First-principles data

Compound & Space group & Method & Remark & Result \\
\hline
cubic BeS(100) deposited on cubic CaO(100) & - & r²SCAN+rVV10 & - & work of separation 1.77 J/m²; shortest distance across 1.55 Å; interface dipole 2.99 eV \\
La8Ge5Te & I-4 & r²SCAN & - & bulk modulus 50 GPa \\
cubic ScPt(110) deposited on orthorhombic BaSiO$_{3}$(001), coincidence cell 2 & - & r²SCAN+rVV10 & - & shortest distance across 2.10 Å; interface dipole 2.82 eV \\
tetragonal Mo$_{5}$Si$_{3}$(110) deposited on L12 Ni$_{3}$Si(111), coincidence cell 3 & - & r²SCAN+rVV10 & - & work of separation 4.06 J/m²; shortest distance across 2.21 Å; contact potential -0.677 eV \\
hexagonal GaS(0001)/cubic CdSe(110) stack & - & r²SCAN+rVV10 with HSE06 band edges & - & valence offset (film less substrate) 0.0223 eV; conduction offset (film less substrate) 0.910 eV \\
WSe$_{2}$/PbI$_{2}$ vdW heterojunction & - & r²SCAN+rVV10 with HSE06 band edges & - & electron barrier from the lower sheet into the upper 0.737 eV \\
junction between SrSn$_{x}$Ti$_{1-x}$O$_{3}$ (x = 0.5) and SrTiO$_{3}$ grown on SrSn$_{0.5}$Ti$_{0.5}$O$_{3}$(001) & - & a dielectric-dependent hybrid with spin–orbit coupling & this method failed a lab check: barrier for electrons & electron barrier from the first layer into the second -1.22 eV \\
monoclinic SrBi$_{2}$O$_{4}$(100)/hexagonal BeO(11$\bar{2}$0) stack & - & r²SCAN+rVV10 with HSE06 band edges & - & valence offset (film less substrate) 1.95 eV; conduction offset (film less substrate) -4.11 eV \\
hexagonal Sr(10$\bar{1}$0) deposited on cubic CdS(111)A & - & r²SCAN+rVV10 & - & shortest distance across 2.73 Å; interface dipole -2.34 eV \\
cubic PrB$_{6}$(111) deposited on hexagonal MoC(11$\bar{2}$0) & - & r²SCAN+rVV10 & - & work of separation 3.38 J/m²; shortest distance across 1.62 Å; contact potential -0.189 eV \\
Ti$_{3}$C$_{2}$Cl$_{2}$ contact to 1L-WSi$_{2}$N$_{4}$ & - & r²SCAN+rVV10 with HSE06 band edges & this method failed a lab check: a barrier's change between two contacts, against spectra & electron barrier 1.88 eV; hole barrier 0.818 eV \\
Bi2Se3 on SnS2 & - & r²SCAN+rVV10 with HSE06 band edges & this method failed a lab check: barrier for holes & hole barrier from the lower sheet into the upper -1.02 eV \\
amorphous SiO2/HfO2 with an oxide layer of 75% Al and 25% Ra & - & r²SCAN & a learned potential made the glass & added thickness 2.42 Å; energy per cation from its crystalline oxide -0.195 eV \\
Zn(0001) contact to 1L-ZrSe$_{3}$ & - & r²SCAN+rVV10 with HSE06 band edges & the sheet didn't stay whole; this method failed a lab check: a barrier's change between two contacts, against spectra & electron barrier 0.584 eV; hole barrier 0.640 eV \\
orthorhombic Sb$_{2}$Se$_{3}$(101) deposited on monoclinic BaTi$_{2}$O$_{5}$(10$\bar{1}$) & - & r²SCAN+rVV10 & - & work of separation 0.792 J/m²; shortest distance across 2.02 Å; interface dipole 1.65 eV \\
Nb$_{3}$Ni–amorphous ZrO$_{2}$ interface & - & r²SCAN with HSE06 band edges & a learned potential made the glass; doubtful & hole barrier 3.87 eV \\
WC-type ZrTe(11$\bar{2}$0) deposited on cubic CoSi$_{2}$(111) & - & r²SCAN+rVV10 & - & work of separation 2.25 J/m²; shortest distance across 2.65 Å; contact potential -1.53 eV \\
InSe(0001) (P$\bar{6}$m2) deposited on trigonal ZrS$_{2}$(0001) & - & r²SCAN+rVV10 & - & work of separation 0.220 J/m²; shortest distance across 3.40 Å; interface dipole -0.0912 eV \\
fcc Ag(111) deposited on cubic Rb$_{2}$S(110), coincidence cell 3 & - & r²SCAN+rVV10 & this method failed a lab check: work of separation & work of separation 0.644 J/m² \\
P6/mmm SrAg5(0001) on P63/mmc NiSb(0001), fit 4 & - & r²SCAN+rVV10 & - & shortest distance across 2.49 Å; contact potential -0.364 eV \\
Pm-3n Mo3Si(111) on Pbam Pb3O4(110) & - & r²SCAN+rVV10 & this method failed a lab check: work of separation & work of separation 3.18 J/m² \\
rock-salt LiI(100) deposited on tetragonal Ba$_{2}$SnO$_{4}$(001), coincidence cell 2 & - & r²SCAN+rVV10 & - & work of separation 0.422 J/m²; shortest distance across 1.77 Å; interface dipole 1.07 eV \\
cubic CdTe(100) deposited on tetragonal HgCdTe$_{2}$(001) [zincblende (100)] & - & r²SCAN+rVV10 & - & work of separation 0.678 J/m²; shortest distance across 2.82 Å; interface dipole 0.000555 eV \\
pyrochlore Gd$_{2}$Ti$_{2}$O$_{7}$(100) deposited on orthorhombic Cd$_{2}$GeAs$_{4}$(001) & - & r²SCAN+rVV10 & - & work of separation 0.822 J/m²; shortest distance across 2.28 Å; interface dipole -0.915 eV \\